Simulation summary

We ran HSE06 on lanthanum incorporated on the hafnium sublattice paired with the hydrogen interstitial (La_{Hf}–Hᵢ) in zircon-type hafnium orthosilicate (charge +1, spin 1/2, about C1 symmetry, nucleus: Si with 4 O at 1.60 to 1.65 Å, 1.65 Å from the atom with the most spin) (remark: the defect's images may have set the spin's place; the isotropic part lacks core polarization) and found that its smallest-magnitude principal value of the ²⁹Si hyperfine tensor is 22.5 MHz, its ²⁹Si principal hyperfine coupling constant (intermediate in magnitude) is 25.0 MHz and its largest-magnitude principal value of the ²⁹Si hyperfine tensor is 25.7 MHz.

When a surface Co atom (bonded to 9 Co, and to C and O of the adsorbate; level with the adsorbate-free surface's top heavy atom; one of 3 alike) beside intact adsorbed tricarbonyl(1,3-cyclohexadiene)ruthenium on Co(0001) (clean surface) (coverage 1.19 per nm²) is calculated with r2SCAN ΔSCF on r2SCAN+rVV10 geometries (remark: its lab check passed, but had no case like this; its calibration, in a metal, may not carry over; about the mean of a spin-split line), the Co 2p3/2 core-level binding energy relative to EF (calibrated against one experimental peak) is 778.37 eV.

When antisite carbon on the silicon sublattice paired with antisite carbon on the silicon sublattice (C_{Si}–C_{Si}) in 4H-silicon carbide (4H polytype, charge +1, spin 1/2, on the quasi-cubic site of Si and the quasi-cubic site of Si, about C1 symmetry, nucleus: C with 1 C at 1.56 Å and 2 Si at 1.90 to 1.91 Å, with the most spin) is calculated with HSE06, the smallest-magnitude principal component of the carbon-13 HFC tensor is 33.0 MHz, the principal ¹³C hyperfine coupling constant of intermediate magnitude is 34.6 MHz, the largest-magnitude principal value of the ¹³C hyperfine tensor is 221 MHz and the core-polarization contribution to the ¹³C isotropic hyperfine coupling constant is -72.9 MHz.

We ran optB88-vdW//rev-vdW-DF2 on CoCp(CO)2 adsorbed on Si-terminated CoSi2(111) precovered with 8.1 Cl per nm² (1.49 nm² cell) (remark: the same calculation in rev-vdW-DF2 missed its lab check on clean surfaces; the surface itself rearranges; it binds differently on the clean surface) and found that its weakening of adsorption relative to the clean surface (positive if weaker) is 0.69 eV.